{"formula": "Fe₂CoAl₄", "sg": "I4/mmm", "case": "Sn substitutional on Al (Sn_Al), sublattice concentration 1/16", "xc": "PBEsol", "remark": "doubtful: the average over energy may be far from the value at the Fermi level itself, and can even change the other way", "density of electronic states g(E) within roughly 0.4 eV on either side of the Fermi level [states/eV per atom]": 0.672}
{"formula": "SrCd2Ge2", "sg": "I4/mmm", "case": "Sb substituting for Ge, 1 in 10", "xc": "r2SCAN+SOC", "density of electronic states g(E) within roughly 0.4 eV on either side of the Fermi level [states/eV per atom]": 0.348}
{"formula": "RhPCl₂", "sg": "P3m1", "xc": "r2SCAN+D3(BJ)", "calculated minimum direct energy gap [eV]": 2.427}
{"formula": "TaNb₂MoAs₄", "sg": "P1", "xc": "r²SCAN", "E_form [eV atom⁻¹]": -0.62}
{"formula": "Cu₂HfSe₃", "sg": "P1̄", "case": "I substitutional on Se (I_Se) (next to 3 Cu and 3 Hf), sublattice concentration 1/12", "xc": "HSE06", "calculated widest gap in the density of states around E_F [eV]": 1.376, "calculated energy gap between occupied and unoccupied states [eV]": 0.000}
{"formula": "Cs2ScCoBr6", "sg": "P-3m1", "case": "neutral Cs interstitial, 30-atom cell, from the pure elements", "xc": "r²SCAN", "energy of formation [eV]": 1.34}
{"formula": "BaLaZn2Si2", "sg": "P-3m1", "case": "Cd substituting for Zn, 1 in 8", "xc": "WC", "density of electronic states g(E) within roughly 0.4 eV on either side of the Fermi level [states/eV per atom]": 0.514}
{"formula": "ScPt2Zn2Ga2", "sg": "R-3m", "case": "(0001) surface, 20.7 Å film", "xc": "PBEsol", "E_surf [J/m^2]": 1.34}
{"formula": "(0 0 1) TaMo₂Si₆ surface", "sg": "C2/m", "case": "9.0 Å thin film", "xc": "BEEF-vdW", "work function φ [eV]": 4.41}
{"formula": "(1 0 0) LaTiAlGe₂ surface", "sg": "I4̄m2", "case": "6.1 Å thin film", "xc": "r²SCAN", "E_surf [J/m^2]": 1.46}
{"formula": "HfCu4Al", "sg": "F-43m", "case": "Ag substituting for Cu, 1 in 16", "xc": "mBEEF", "density of electronic states g(E) within roughly 0.4 eV on either side of the Fermi level [states/eV per atom]": 0.425}
{"formula": "ordered MgIn₀.₇₅Al₀.₂₅", "sg": "P4/mmm", "xc": "PBEsol", "density of electronic states g(E) within roughly 0.4 eV on either side of the Fermi level [states/eV per atom]": 0.386}
{"formula": "Fe₃Ni₈", "sg": "C2/m", "xc": "SevenNet-0 (machine-learned potential)", "remark": "without LO-TO splitting", "maximum zone-center phonon frequency (no LO-TO splitting) [cm^-1]": 280}
{"formula": "Cu₇Zn₂", "case": "film, in (101̄0) orientation,, thickness of about 12 Å, with substitution of the outermost Cu by Ni", "xc": "OFR2", "work function φ [eV]": 4.66}
{"formula": "Pt₂NiGe₄", "sg": "R3̄m", "xc": "MACE-MPA-0 (machine-learned potential)", "second-order elastic constant C44 [GPa]": 41.05, "Hill-averaged Poisson ratio": 0.371, "v_L (polycrystal) [km/s]": 3.965, "v_t (polycrystal) [km/s]": 1.797, "Debye temperature (elastic) [K]": 234.8}
{"formula": "(112̄0) SrPtO₃ surface", "sg": "R3̄", "case": "8.3 Å thin film", "xc": "HSE06", "calculated minimum direct energy gap [eV]": 2.304}
{"formula": "potassium lithium nickel fluoride K2LiNiF6", "sg": "Fm-3m", "case": "Rb at the K position, 1/6 substitution", "xc": "r²SCAN", "remark": "doubtful", "substitution energy [eV]": 0.12}
{"formula": "Ag4Zn3", "sg": "I4/mmm", "xc": "PET-MAD-S 1.6 (machine-learned potential)", "E_form [eV atom⁻¹]": -0.02}
{"formula": "CaPtH₄", "sg": "Immm", "xc": "LDA", "remark": "doubtful: it includes the strain energy of another functional's geometry", "E_form [eV atom⁻¹]": -0.60}
{"formula": "(1 0 0) Mn₂Fe surface", "sg": "C2/m", "case": "4.3 Å thin film", "xc": "PBEsol", "E_surf [J/m^2]": 3.78}
{"formula": "Sr₂HgO₂Br₂", "sg": "C2/m", "case": "Zn substitutional on Hg (Zn_Hg), sublattice concentration 1/4", "xc": "r2SCAN+D3(BJ)-ATM", "substitution energy [eV]": -1.54}
{"formula": "ordered In₀.₅Ga₀.₅As", "sg": "Pmc2₁", "xc": "PBEsol", "cell volume per atom [Å^3/atom]": 25.3}
{"formula": "Pd₆Au₅In", "sg": "Immm", "xc": "mBEEF", "density of electronic states g(E) within roughly 0.4 eV on either side of the Fermi level [states/eV per atom]": 0.475}
{"formula": "WC-type HfS", "case": "P substitutional on S (P_S), sublattice concentration 1/18", "xc": "r²SCAN", "substitution energy [eV]": 0.57}